formula	case	method	remark	mean length of the Se atom's bonds to the host (in the top atomic layer) [Å]	mean length of the Se atom's bonds to the host (in the fourth atomic layer) [Å]	mean length of the Se atom's bonds to the host (in the sixth atomic layer) [Å]	mean length of the Se atom's bonds to the host (in the top atomic layer, without that site's Cl) [Å]
Cl-covered Ge(110)	neutral Se atom on Ge's site, 1.36 nm² cell	r²SCAN+rVV10	includes the strain of a crowded layer	2.56	2.62	2.62	2.49